r2SCAN+U predicts that Ba3PdV4(PO4)8 (C2, no. 5) has a volumetric mass density of 3.82 g/cm3 and an E_hull (compound itself excluded from the hull) of 37 meV per atom.

r2SCAN meta-GGA predicts that NaRh5P3 (Cmcm, no. 63) has a volumetric mass density of 7.44 g/cm3, an E_hull (compound itself excluded from the hull) of 217 meV per atom, an atomisation energy per atom of 4.88 eV per atom and a total density of states (TDOS) at EF of 0.60 per eV per atom.

r2SCAN meta-GGA gives Pt2AlO6 (P42/mnm) a volumetric mass density of 9.32 g/cm3, an atomisation energy per atom of 4.91 eV per atom and a total density of states (TDOS) at EF of 0.372 per eV per atom.

r2SCAN meta-GGA predicts that Lu2TiO5 (Cmcm) has a volumetric mass density of 7.15 g/cm3, an E_hull (compound itself excluded from the hull) of 64 meV per atom and an atomisation energy per atom of 7.08 eV per atom.

r2SCAN meta-GGA gives WOs (Pmma, no. 51) a volumetric mass density of 20.75 g/cm3, an E_hull (compound itself excluded from the hull) of 153 meV per atom, an atomisation energy per atom of 7.89 eV per atom and a total density of states (TDOS) at EF of 0.97 per eV per atom.

r2SCAN meta-GGA gives BaSr9Be4Ti2N12 (P4/nmm, no. 129) a volumetric mass density of 4.33 g/cm3 and an E_hull (compound itself excluded from the hull) of 27 meV per atom.

r2SCAN meta-GGA gives BaPbO2 (C2/c, no. 15) a volumetric mass density of 7.81 g/cm3, an E_hull (compound itself excluded from the hull) of 59 meV per atom and an atomisation energy per atom of 4.67 eV per atom.

r2SCAN+U predicts that cubic perovskite strontium chromite has a volumetric mass density of 5.60 g/cm3, an E_hull (compound itself excluded from the hull) of 46 meV per atom and a total density of states (TDOS) at EF of 0.57 per eV per atom.

r2SCAN+rVV10 predicts that orthorhombic bismuth metasilicate (Cmc21, no. 36) has a volumetric mass density of 7.97 g/cm3, an E_hull (compound itself excluded from the hull) of 2 meV per atom and an atomisation energy per atom of 5.07 eV per atom.

r2SCAN meta-GGA predicts that Zr2N (I41/amd, no. 141) has a volumetric mass density of 6.62 g/cm3, an E_hull (compound itself excluded from the hull) of 5 meV per atom, an atomisation energy per atom of 6.76 eV per atom and a total density of states (TDOS) at EF of 0.41 per eV per atom.

r2SCAN+U gives LuCoO3 (P63cm) a volumetric mass density of 8.00 g/cm3, an E_hull (compound itself excluded from the hull) of 78 meV per atom and a total density of states (TDOS) at EF of 0.03 per eV per atom.

r2SCAN+U gives W9PoO30 (P1, no. 1) a volumetric mass density of 7.38 g/cm3 and an E_hull (compound itself excluded from the hull) of 38 meV per atom.

r2SCAN meta-GGA predicts that KLi5Nb6O12 (R-3m, no. 166) has a volumetric mass density of 5.67 g/cm3, an E_hull (compound itself excluded from the hull) of 15 meV per atom and an atomisation energy per atom of 5.94 eV per atom.

r2SCAN meta-GGA gives Na2LiYIn2S6 (C2/m, no. 12) a volumetric mass density of 3.73 g/cm3, an E_hull (compound itself excluded from the hull) of 42 meV per atom and an atomisation energy per atom of 3.95 eV per atom.

r2SCAN+rVV10 predicts that Al2SbAs (P-4m2, no. 115) has a volumetric mass density of 4.03 g/cm3, an E_hull (compound itself excluded from the hull) of 37 meV per atom and an atomisation energy per atom of 3.72 eV per atom.

r2SCAN+rVV10 gives LaPa3C4 (P4/mmm) a volumetric mass density of 10.67 g/cm3, an atomisation energy per atom of 7.32 eV per atom and a total density of states (TDOS) at EF of 0.741 per eV per atom.

r2SCAN+rVV10 predicts that Li5RhPd4In6 (F-43m, no. 216) has a volumetric mass density of 7.88 g/cm3, an E_hull (compound itself excluded from the hull) of 33 meV per atom, an atomisation energy per atom of 3.49 eV per atom and a total density of states (TDOS) at EF of 0.42 per eV per atom.

r2SCAN meta-GGA predicts that K2NaLiMo6Se8 (P-1, no. 2) has a volumetric mass density of 5.41 g/cm3 and an atomisation energy per atom of 4.12 eV per atom.

r2SCAN meta-GGA predicts that ZnSiF6 (zinc fluosilicate) (R-3, no. 148) has a volumetric mass density of 3.87 g/cm3 and an atomisation energy per atom of 4.51 eV per atom.

r2SCAN meta-GGA predicts that Mg6Zr2C (R-3m, no. 166) has a volumetric mass density of 2.95 g/cm3, an E_hull (compound itself excluded from the hull) of 10 meV per atom, an atomisation energy per atom of 3.49 eV per atom and a total density of states (TDOS) at EF of 0.46 per eV per atom.

HSE06 hybrid DFT predicts that NdTbGaAlO6 (P-1, no. 2) has a volumetric mass density of 7.58 g/cm3 and an E_hull (compound itself excluded from the hull) of 34 meV per atom.

DFT-LDA gives Ni3In2Sb (P3m1) a volumetric mass density of 8.95 g/cm3, an E_hull (compound itself excluded from the hull) of 49 meV per atom and a total density of states (TDOS) at EF of 0.44 per eV per atom.

r2SCAN meta-GGA gives LuSc2WRu4 (I4/mmm) a volumetric mass density of 10.95 g/cm3, an E_hull (compound itself excluded from the hull) of 41 meV per atom, an atomisation energy per atom of 6.15 eV per atom and a total density of states (TDOS) at EF of 0.29 per eV per atom.

r2SCAN meta-GGA predicts that Zn2As2O7 (C2/c) has a volumetric mass density of 4.84 g/cm3, an E_hull (compound itself excluded from the hull) of 0 meV per atom and an atomisation energy per atom of 4.08 eV per atom.

r2SCAN meta-GGA predicts that Ti3Re2AuHg (Cmmm, no. 65) has a volumetric mass density of 13.33 g/cm3, an E_hull (compound itself excluded from the hull) of 26 meV per atom, an atomisation energy per atom of 5.12 eV per atom and a total density of states (TDOS) at EF of 0.34 per eV per atom.

r2SCAN meta-GGA predicts that Ti22N29 (C2/m) has a volumetric mass density of 4.50 g/cm3, an E_hull (compound itself excluded from the hull) of 58 meV per atom, an atomisation energy per atom of 6.40 eV per atom and a total density of states (TDOS) at EF of 0.09 per eV per atom.

r2SCAN meta-GGA predicts that CsThIr4Ge4 (P4/nmm, no. 129) has a volumetric mass density of 10.82 g/cm3, an E_hull (compound itself excluded from the hull) of 0 meV per atom, an atomisation energy per atom of 5.68 eV per atom and a total density of states (TDOS) at EF of 0.37 per eV per atom.

r2SCAN meta-GGA gives scheelite-type rubidium perrhenate a volumetric mass density of 4.95 g/cm3 and an atomisation energy per atom of 5.33 eV per atom. Measurements on it find a density of 4.99 g/cm³ (H0_4).

r2SCAN meta-GGA predicts that Ag2SeS (I-42d, no. 122) has a volumetric mass density of 5.63 g/cm3, an E_hull (compound itself excluded from the hull) of 207 meV per atom, an atomisation energy per atom of 2.70 eV per atom and a total density of states (TDOS) at EF of 0.90 per eV per atom.

r2SCAN+U gives LuCuO3 (Pnma, no. 62) a volumetric mass density of 8.76 g/cm3 and an E_hull (compound itself excluded from the hull) of 72 meV per atom.

r2SCAN meta-GGA predicts that Mo2TcGe3Si3 (P212121, no. 19) has a volumetric mass density of 7.42 g/cm3, an E_hull (compound itself excluded from the hull) of 40 meV per atom, an atomisation energy per atom of 5.10 eV per atom and a total density of states (TDOS) at EF of 0.23 per eV per atom.

r2SCAN+rVV10 predicts that Ge4As2Te7 (R-3m, no. 166) has a volumetric mass density of 6.30 g/cm3, an E_hull (compound itself excluded from the hull) of 38 meV per atom and an atomisation energy per atom of 3.08 eV per atom. Experimentally, it has a density of 6.3 g/cm³ (trigonal, X-ray density).